Calculated properties

[r²SCAN] GaY3O6 (No. 146): electron band mass = 0.47 m_0
[GLLB-SC] Na2PdC2 (P-3m1): electron band mass = 0.31 m_0